{"compound": "Fe3Ni2", "space_group": "#139", "experiment": "Fe0.6Ni0.4 (alloy, Fm-3m): saturation moment per atom = 1.82 μB", "method": "r2SCAN", "magnetization M [μ_B/atom]": 1.97}
{"compound": "Cu6TaO8", "space_group": "I422", "method": "r2SCAN", "magnetization M [μ_B/atom]": 0.00}
{"compound": "BaLa2ZnO5", "space_group": "#140", "method": "r2SCAN", "modulus of rigidity (G) [GPa]": 59, "Young's modulus [GPa]": 152}
{"compound": "Ta2NbTe6", "space_group": "#162", "system": "(0001) face", "method": "vdW-DF3-opt2", "γ_surf [J m-2]": 0.21}
{"compound": "ZrGe2O6", "space_group": "P-31m", "method": "HSE06", "calculated band gap Eg [eV]": 5.33}
{"compound": "CuIn3Al8Sb12", "space_group": "#1", "method": "r2SCAN+rVV10", "crystal density [g/cm^3]": 4.81, "formation energy ΔEcp relative to the most competing phases [meV per atom]": 62, "cohesive energy [eV atom⁻¹]": 3.30, "D(EF) [per eV per atom]": 0.34}
{"compound": "CaAsI", "space_group": "#11", "system": "(001) face", "method": "r2SCAN", "workfunction [eV]": 4.56}
{"compound": "CaBe15Se8S8", "space_group": "#42", "method": "r2SCANh", "formation energy [eV atom⁻¹]": -1.10}
{"compound": "Cr3C2", "space_group": "Cmcm", "system": "(011) surface", "method": "r2SCAN", "γ_surf [J m-2]": 1.98}
{"compound": "CaHf4N5", "space_group": "#166", "system": "(10-17) face", "method": "r2SCAN", "workfunction [eV]": 2.27}
{"compound": "chalcopyrite copper gallium telluride", "experiment": "band gap = 1.2 eV (chalcopyrite, 300 K)", "method": "an optimally tuned hybrid with spin-orbit coupling", "calculated band gap Eg [eV]": 1.24}
{"compound": "Sc5Ge4", "space_group": "#62", "system": "(101) face", "method": "r2SCAN", "workfunction [eV]": 4.14}